Simulation summary

1. LiCr₄Tc(CO)₂₀(C₂HNF₂)₃(CN)F₂ (P1, No. 1): r²SCAN+rVV10 B0 14 GPa
2. Pd₂Bi (P6₃/mmc, No. 194): r²SCAN+rVV10 magnetization M 0.00 μ_B/atom
3. PaPt₅Al (P4/mmm, No. 123), neutral vacant platinum site: r²SCAN with the RPA's correction formation energy of a neutral Pt vacancy including the random phase approximation correction 1.66 eV
4. Ba₃(AsO₄)₂ (R3̄m, No. 166): r²SCAN modulus of rigidity 36 GPa, E 94 GPa
5. TaNi₂Ru (P4₂/mmc, No. 131): r²SCAN average volume per atom 12.9 Å³/atom
6. Zn₂VF₆ (P4₂/mnm, No. 136): r²SCAN+U average volume per atom 11.9 Å³/atom
7. Ti5Pt2C4 (R-3m): r²SCAN average volume per atom 11.8 Å³/atom
8. LaMn₂AsN (Cmcm, No. 63): r²SCAN highest magnetic moment on any atom 3.12 μB, net magnetization 0.00 T, absolute DOS spin polarization at EF 0.00 %, energy of the lowest non-ferromagnetic order relative to the ferromagnetic state -259 meV per magnetic atom